Simulation summary

a-Ta$_{2}$O$_{5}$ with a surface OH coverage of 4.7 per nm², reaction O-H* + MoOCl4 → O-MoOCl3* + HCl, 1.27 nm² surface unit cell
functional: optB88-vdW//r2SCAN+rVV10
remark: r2SCAN+rVV10 missed its lab check on barriers; a lower path may exist; a proton moves first, over the path's highest saddle; one patch of a glass that a learned potential made; other bonds change too; the slab has a lower form
transition-state energy (relative to the separated reactants, after a proton's move): -1.40 eV

amorphous Si$_{3}$N$_{4}$ with 4.3×10¹⁴ cm⁻² NH$_{2}$ and 4.3×10¹⁴ cm⁻² NH, reaction Ru(tmm)(CO)3 → Ru(tmm)(CO)2* + CO (Ru(tmm)(CO)3 = tricarbonyl(trimethylenemethane)ruthenium) at a full inhibitor layer of butyltrihydroxysilane (bound by Si(nBu)(OH)3 + NH2* → SiC4H11O3* + NH3; 3.4 per nm²), 1.16 nm² surface unit cell
functional: rev-vdW-DF2//r2SCAN+rVV10
remark: not checked against measurements; from a constrained structure, not a true saddle; its edge-sharing tetrahedra may be unusually reactive; one patch of a glass that a learned potential made; the slab has a lower form
energy of the transition state with respect to the separated reactants: 4.21 eV
barrier height measured from the adsorbed state: 4.68 eV
E$_{TS}$(inhibited) − E$_{TS}$(uninhibited), each at its best site: 3.23 eV

Si(100)-(2×1):H with one H per dimer atom, reaction Si-H* + MoOCl4 → Si-Cl* + MoHOCl3, 1.18 nm² surface unit cell
functional: HSE06-D3(BJ)//r2SCAN+rVV10
remark: r2SCAN+rVV10 missed its lab check on barriers
energy of the transition state with respect to the separated reactants: -0.12 eV

bare Ru(0001), reaction [C6H6N]* + Ru(dmbd)(CO)3 → [C6H6N]Ru(dmbd)(CO)2* + CO (Ru(dmbd)(CO)3 = tricarbonyl(2,3-dimethylbutadiene)ruthenium) at a full inhibitor layer of aniline (bound by aniline → C6H6N* + ½ H2; 1.9 per nm²), 1.57 nm² cell
functional: r2SCAN+rVV10
remark: not checked against measurements; from a constrained structure, not a true saddle
energy of the transition state with respect to the separated reactants: -0.39 eV
barrier height measured from the adsorbed state: 0.49 eV